When trigonal platinum dibismuthide [No. 157] is calculated with DFT-PBEsol, the average DOS within approximately ±0.2 eV of the Fermi level is 0.387 states/eV per atom. When HfMoN2 [P-6m2] (-2% uniaxial strain along [1-100]) is calculated with DFT-PBE, the cell volume per atom is 11 A^3/atom. We ran revPBE on CoPdGe2 [No. 4] (remark: doubtful: it includes the strain energy of another functional's geometry) and found that its heat of formation is -0.2 eV/atom. Experimentally, unstrained MgBr2 (CdI2 type, P-3m1) has a = 3.82 Å. Experimentally, unstrained MgBr2 (P-3m1) has a density of 3720 kg/m³ (298 K). When CdI2-type magnesium bromide [No. 164] ((0001) in-plane biaxial strain of +1%) is calculated with PBE+D3(BJ), the unit cell dimension a is 3.852 Å, the lattice constant c is 6.227 Å, the mass density is 3.821 g/cm^3, the ⟨d_NN⟩ is 2.680 Å, the shortest Br nearest-neighbour distance is 2.680 Å and the maximum distance from Br to its first-shell neighbors is 2.680 Å.